Within DFT-r2SCAN, orthorhombic La6Cu3Ni (space group Amm2, orthorhombic) (+1% strain applied along the [010] axis) is found to have a length of lattice vector a of 5.119 Å, a lattice parameter b of 5.197 Å, a lattice constant c of 20.18 Å, a D_calc of 6.700 g/cc, a mean NN distance of 3.063 Å and a smallest first-neighbour distance of nickel of 3.004 Å.

Within DFT-PBEsol, monoclinic GaAl3N3As (space group Cm, monoclinic) is found to have a lowest zone-centre optic mode frequency (negative when imaginary) of 100.2 1/cm.

monoclinic B4N3P (space group Cm, monoclinic) was studied in PET-MAD-S 1.6+D3(BJ) (machine-learned potential), where its mean atomic volume equals 7 A^3/atom.

CaAuLi (space group Imm2) (on the lattice of CaAuAg) was studied in DFT-r2SCAN (remark: without LO-TO splitting), where its ω_max(Γ) equals 344 1/cm.

chalcopyrite magnesium germanium arsenide (P = 1.5 GPa) was studied in DFT-HSE06, where its volume strain ε_V equals -2.362 %.

orthorhombic AsAlNP (space group P2221, orthorhombic) was studied in PET-OMAD-S (machine-learned potential), where its mean atomic volume equals 16 A^3/atom.

In2Ga2AsP2Sb (space group P2) (-1% biaxial strain in the (100) plane) was studied in DFT-r2SCAN, where its strain energy equals 1.627 meV atom⁻¹ and its direction-averaged in-plane stress σ_ip (positive for tension) equals -1.030 GPa.

tetragonal Ti4Se5 (space group I4/m, tetragonal) was studied in GFN1-xTB (tight binding) (remark: without LO-TO splitting), where its ω_max(Γ) equals 215 1/cm.